First-principles data

a-Sn0.31Ge0.28In0.22Ga0.19Ox
functional: r2SCAN+rVV10
remark: a learned potential made the glass; this method failed its lab check; its conductivities tend to be low
thermal conductivity at 600 K from Allen-Feldman theory: 0.830 W/mK

a-Sn0.66Hf0.18In0.16Ox
functional: r2SCAN+rVV10
remark: a learned potential made the glass; this method failed its lab check; its conductivities tend to be low
κAF(300 K): 0.818 W/mK
thermal diffusivity κ/(ρc) at 300 K: 0.329 mm²/s